Computed values

transition-state theory on r2SCAN+rVV10 run on methylated amorphous SiO₂ with 2.8 Si-CH₃/nm² and 1.4 OH/nm² (model of SiOCH), MoCl5 adsorbed on a full inhibitor layer of butylphosphonic acid (bound by BuPO3H2 + OH* → PC4H10O3* + H2O; 0.7 per nm²), 1.45 nm² periodic slab, gas held at 10 Pa (remark: not checked against measurements; one patch of a glass that a learned potential made; the slab may have a lower form; with estimated vibrations) finished: log10 of the equilibrium fractional coverage by the intact molecule, ignoring reactions (400 °C) = -3.2